DFT results

Crystal, Case, Functional, Remark, Result
adsorbed SiH3OCH(CH2N(CH3)2)(CH3) on the Ni/Si-terminated (111) surface of NiSi, -, RPBE//rev-vdW-DF2, "the same calculation in rev-vdW-DF2 missed its lab check; some starts fell apart, so it may be short-lived", "adsorption energy (negative values indicate binding) 0.36 eV; formation energy referenced to gas-phase CH4, NH3, H2O, SiH4 and H2 5.62 eV"
SiI3N(C(CH3)(NCH3))(CH3) adsorbed on Si-terminated MnP-type RhSi(011) (axes b < a < c), -, RPBE//rev-vdW-DF2, "the same calculation in rev-vdW-DF2 missed its lab check; a lower, chelated state may have been missed", "adsorption energy (negative values indicate binding) 0.52 eV; formation energy referenced to gas-phase CH4, NH3, SiH4, HI and H2 3.83 eV"
atomic Cl adsorbed on Co/Si-terminated CoSi(100) precovered with 20.5 Co per nm², 1.17 nm² surface supercell, RPBE//rev-vdW-DF2, the same calculation in rev-vdW-DF2 missed its lab check on clean surfaces, adsorption energy (negative values indicate binding) -3.42 eV; ΔE_ads relative to the clean surface (positive = weaker adsorption) -0.41 eV
hexafluorobutadiene adsorbed on a free monolayer of h-BN, molecularly adsorbed at 0.74 per nm², RPBE-D3//r2SCAN+rVV10, not checked against measurements, E_ads (negative for stable adsorption) -0.28 eV
"MoF6 adsorbed on fluorinated β-Ga2O3(010), with 2.9 terminal F and 8.7 bridging F per nm²", "coverage 0.73 per nm², intact", HSE06-D3//r2SCAN+rVV10, "not checked against measurements; the surface is metastable, as it has a lower form", E_ads (negative for stable adsorption) -0.81 eV
SiCl2 adsorbed on bare monoclinic HfO2(-111), "coverage 0.76 per nm², intact", RPBE-D3//r2SCAN+rVV10, not checked against measurements; a bond of the surface opens, E_ads (negative for stable adsorption) -0.85 eV
"HfCl4 adsorbed on hydroxylated α-Al2O3(0001), with 15.3 bridging OH per nm²", "coverage 0.73 per nm², intact", ωB97M-V//r2SCAN+rVV10, not checked against measurements, E_ads (negative for stable adsorption) -2.86 eV
CO2 adsorbed on Ir(111) with an O precoverage of 5.8 nm⁻², 1.03 nm² surface supercell, rev-vdW-DF2, this method missed its lab check on clean surfaces, adsorption energy (negative values indicate binding) -0.24 eV; ΔE_ads relative to the clean surface (positive = weaker adsorption) -0.07 eV